Calculated properties

Formula & Space group & System & Functional & Remark & Electron affinity [eV] \\
\hline
(11$\bar{2}$0)-oriented CsRhSe$_{2}$ surface & P$\bar{3}$m1 & thickness t = 9.7 Å & HISS & - & 2.32 \\
(100)-oriented AgBiF$_{2}$S surface & Cmcm & thickness t = 3.8 Å & GGA-PBEsol & - & 3.39 \\
(100)-oriented ordered In$_{0.5}$Ga$_{0.25}$Al$_{0.25}$Te surface & I$\bar{4}$2m & thickness t = 4.1 Å & HSE & - & 4.49 \\
calcium metavanadate (CaV$_{2}$O$_{6}$) & C2/c & (001)-oriented surface, thickness t = 8.3 Å & HSE & - & 3.64 \\
FrPbSb & C2/m & (110) surface, 8.6 Å film & r2SCAN+SOC & - & 3.02 \\
(110)-oriented AsCs$_{2}$F$_{6}$Rb surface & Fm$\bar{3}$m & thickness t = 6.6 Å & HSE & - & 0.96 \\
(11$\bar{2}$0)-oriented FeINaO$_{6}$ surface & P312 & thickness t = 10.0 Å & vdW-DF2 & doubtful & 6.82 \\
silicon(IV) sulfide (SiS$_{2}$) & - & slab cut parallel to the (010) plane, approximately 12 Å thick & TASK & - & 3.62 \\
Br$_{6}$Cu$_{2}$Sn & - & neutral V$_\text{Br}$ center in a sheet, cell size N$_{atoms}$ = 36 & HSE & - & 5.53 \\
KTaN2 & I-42d & (110) surface, 8.2 Å film & GGA-PBEsol & - & 2.59 \\
(110)-oriented Ag$_{2}$CdS$_{2}$Se$_{2}$Si surface & Fmm2 & thickness t = 8.5 Å & r²SCAN & - & 5.26 \\
(100)-oriented AgSnTe$_{3}$Y surface & P2$_{1}$/m & thickness t = 8.5 Å & HISS+SOC & - & 3.58 \\
HfZr2SiC4 & P3m1 & (11-20) surface, 8.6 Å film & GGA-PBEsol & - & 2.68 \\
(11$\bar{2}$0)-oriented Al$_{2}$Ga$_{2}$NP$_{3}$ surface & P3m1 & thickness t = 5.5 Å & PBEsol+D3 & - & 4.20 \\
Pb4Se3Te & Imm2 & (100) surface, 9.3 Å film & DFT-LDA & - & 4.21 \\
Ge$_{2}$PtS$_{2}$Te$_{2}$ & - & neutral Ge$_\text{Pt}$ center in a sheet, cell size N$_{atoms}$ = 35 & GGA-PBEsol & - & 5.07 \\